compound; symmetry; case; measured; functional; remark; result
La₂Cu₆Ga; P3̄m1, #164; -; -; PET-MAD-S 1.6 (machine-learned potential); -; formation energy -0.18 eV/atom
Cd₂SnGeP₄; P1, #1; -; -; HSE06; -; calculated band gap 0.26 eV
MoP₂ (molybdenum diphosphide); Cmc2₁, #36; -1.5% strain applied along the [100] axis; -; HSE06; -; volume 14.3 Å³/atom
NiTi austenite; -; under 4 GPa pressure; NiTi (austenite, Pm-3m) at ambient pressure: band gap 0 eV (metallic, no gap); vdW-DF-cx; -; calculated band gap 0.00 eV
BaAl2TiO6; R-3; -; -; DD-r2SCANH; -; calculated band gap 6.48 eV
MgYAu2; Amm2; -; -; PBEsol+SOC; doubtful: it includes the strain energy of another functional's geometry; energy relative to the P63/mmc structure 94.55 meV/atom
TiS2; -; sheet; -; rev-vdW-DF2; -; work function 5.95 eV
Ni₅CdP; P4/mmm, #123; cell parameters taken from Ni₅InP; -; PBEsol; -; "density of states within about 0.2 eV of the Fermi level 0.846 states/eV per atom; shear modulus (Hill average) 69.74 GPa; Young's modulus (Hill average) 185.8 GPa; elastic constant C11 254.8 GPa; elastic constant C12 165.2 GPa; elastic constant C13 138.8 GPa"
KRb₅Ag₂Br₄; C2/m, #12; -; -; PBEsol; -; elastic Debye temperature 125.6 K
orthorhombic iron tetraboride; -; +3% strain applied along the [010] axis; -; HSE06; -; density of states within about 0.2 eV of the Fermi level 0.144 states/eV per atom
Ir₃Si; I4/mcm, #140; (001) plane strained biaxially by +4.5%, remaining dimensions unchanged; -; vdW-DF-C09; -; calculated band gap 0.00 eV
Ti₃Mn₅Co₃Zn; P3m1, #156; -; -; SevenNet-l3i5 (machine-learned potential); without LO-TO splitting; highest zone-center phonon frequency 366 cm-1
MnRu4Ge3; I4/mmm; -; -; MACE-MPA-0 (machine-learned potential); -; bulk modulus 251 GPa
Cr3Ni; Pm-3n; +1% biaxial strain in the (001) plane; -; r²SCAN; -; "density 7.996 g/cm³; mean distance to the nearest neighbour 2.288 Å; shortest distance from Ni to its first shell of neighbours 2.482 Å; longest distance from Ni to its first shell of neighbours 2.507 Å; strain normal to the (001) plane -0.638 %"
C₆H₂₀Cl₂N₂O₁₀; C2/c, #15; under 6 GPa pressure; -; optPBE-vdW; -; calculated band gap 6.13 eV
Sc₄SnSb₂Se; I4̄2m, #121; -; -; SCAN+rVV10; -; calculated smallest direct gap 0.774 eV